We ran HSE06 hybrid DFT on B4AsP3 in P-43m and found that its volume per atom is 12 Å³ per atom.